- O-precovered Ru(0001) (0.25 ML, hcp sites, 2×2), surface Ru atom (bonded to H and 9 Ru; 1.2 Å below the adsorbate-free surface's top heavy atom) beside the adsorbed product of the step Hf(NMe2)4 → Hf(NMe2)3* + NMe2*, coverage = 0.99/nm2: r²SCAN ΔSCF on r²SCAN+rVV10 geometries (remark: its lab check passed, but had no case like this; the product may have lower forms) Ru 3d5/2 BE (vs. E$_{F}$, one-point calibration to experiment) 279.51 eV, Ru 3d5/2 BE shift from the substrate signal -0.49 eV, Ru 3d5/2 initial-state shift vs. the substrate line -0.45 eV, screening component of the substrate-referenced ruthenium 3d5/2 binding-energy shift -0.04 eV